First-principles data

We ran PET-OMat-S (machine-learned potential) on neutral Cu on the Sn site in Ag2CuSnSe4 (I-4) (32-atom cell, from the pure elements) and found that its formation enthalpy is 1.71 eV.
When a neutral Y vacancy in YScTl2Te4 (P2/m) (32-atom cell, from the pure elements) is calculated with GGA-PBEsol, the formation enthalpy is 5.07 eV.
When a neutral O vacancy (site 1 of 4) in CdSnGe2O7 (Imma) (44-atom cell, from the pure elements) is calculated with AM05 (remark: doubtful: it includes the strain energy of another functional's geometry), the formation enthalpy is 3.22 eV.
When a neutral Nb vacancy in NbMo2RuN4 (P3m1) (32-atom cell, from the pure elements) is calculated with SG4, the formation enthalpy is 2.89 eV.
We ran PET-OMat-S (machine-learned potential) on neutral N in an interstitial position in cubic BaSi2 (24-atom cell, Si-rich) and found that its formation enthalpy is -0.77 eV.
When a neutral Ta vacancy (5-fold site) in Ta2TiC2Si (I4mm) (30-atom cell, from the pure elements) is calculated with SevenNet-0 (machine-learned potential) (remark: doubtful: it relaxed to a cell whose proportions differ from the given one's by over 8%), the formation enthalpy is 5.16 eV.
We ran HSE on neutral Pd on the As site in Pd2CuAs (Fm-3m) (32-atom cell, from the pure elements) (remark: doubtful: it includes the strain energy of another functional's geometry) and found that its formation enthalpy is 0.38 eV.
We ran r2SCAN+rVV10 on a neutral N vacancy in K2NiPbN6O12 (Fm-3) (44-atom cell, from the pure elements) and found that its formation enthalpy is 1.37 eV.
We ran HSE on neutral Nb on the Hf site in Hf2NbAl (P4/mmm) (32-atom cell, from the pure elements) (remark: doubtful: it includes the strain energy of another functional's geometry) and found that its formation enthalpy is -0.36 eV.
When a neutral Zr vacancy (11-fold site) in Zr3Ti4As4 (Immm) (33-atom cell, from the pure elements) is calculated with r2SCAN+D3(BJ), the formation enthalpy is 2.87 eV.
We ran SevenNet-l3i5 (machine-learned potential) on a neutral Na vacancy (4-fold site) in Na2HOBr (P21/m) (30-atom cell, from the pure elements) and found that its formation enthalpy is 3.12 eV.
We ran MACE-MPA-0 (machine-learned potential) on neutral Al on the Mn site in Zr2MnIr2NiAl2 (P-4m2) (32-atom cell, from the pure elements) and found that its formation enthalpy is 0.08 eV.
We ran r²SCAN on a neutral Al-on-Sb antisite in In5AlP4Sb2 (Pmm2) (24-atom cell, from the pure elements) (remark: doubtful) and found that its formation enthalpy is 2.05 eV.
When neutral Ru on the Sc site in ScTaRuIr (F-43m) (32-atom cell, from the pure elements) is calculated with optB88-vdW (remark: doubtful: it includes the strain energy of another functional's geometry), the formation enthalpy is 1.51 eV.
We ran rVV10 on a neutral Te vacancy (3-fold site) in InBi2Te4 (R-3m) (28-atom cell, from the pure elements) and found that its formation enthalpy is 1.25 eV.
When a neutral Sn vacancy (site 4 of 4) in Au3Cu5Sn8 (P-3m1) (48-atom cell, from the pure elements) is calculated with PET-OMat-S (machine-learned potential), the formation enthalpy is 1.19 eV.
When neutral Ca on the Pd site in CaPd2O4 (I41/a) (28-atom cell, from the pure elements) is calculated with AM05 (remark: doubtful: it includes the strain energy of another functional's geometry), the formation enthalpy is -2.99 eV.
When neutral Pt on the Ta site in TaPtAl (F-43m) (24-atom cell, from the pure elements) is calculated with HSE (remark: doubtful: it includes the strain energy of another functional's geometry), the formation enthalpy is 3.05 eV.
We ran HSE on the neutral Al self-interstitial in LaAl2Si2 (P-3m1) (45-atom cell, from the pure elements) (remark: doubtful: it includes the strain energy of another functional's geometry) and found that its formation enthalpy is 0.88 eV.
We ran r²SCAN on a neutral Mg vacancy (site 2 of 2) in Mg4Ta3TiN8 (R-3m) (32-atom cell, from the pure elements) and found that its formation enthalpy is 2.08 eV.
When a neutral Se-on-Ag antisite (next to 3 Ag, 3 Se and 1 Te) in SrAg2SeTe (P3m1) (30-atom cell, from the pure elements) is calculated with PET-OMat-S (machine-learned potential), the formation enthalpy is 1.00 eV.
When a neutral Al vacancy (site 3 of 4) in InAl2Sb3 (Pm) (24-atom cell, from the pure elements) is calculated with LDA (remark: doubtful: it includes the strain energy of another functional's geometry), the formation enthalpy is 2.44 eV.
We ran MS1 on the neutral Hf self-interstitial in HfAuAl (F-43m) (48-atom cell, from the pure elements) (remark: doubtful: it includes the strain energy of another functional's geometry) and found that its formation enthalpy is 1.86 eV.
We ran GGA-PBEsol on a neutral Sn vacancy (site 1 of 3) in Sn5TeSe5 (P-1) (33-atom cell, from the pure elements) and found that its formation enthalpy is 0.71 eV.